With PBE, we obtain for ordered Hf₀.₅Zr₀.₂₅Ti₀.₂₅O₂ (space group Cm, monoclinic) (ε_[001] = +3%, uniaxial) an average electron effective mass of 1.03 m_0.

With LAK, we obtain for ordered Hf₀.₅Ti₀.₅O₂ (space group Pnc2, orthorhombic) (under biaxial strain of +2.4% in the (001) plane, other dimensions fixed) an average electron effective mass of 2.10 m_0.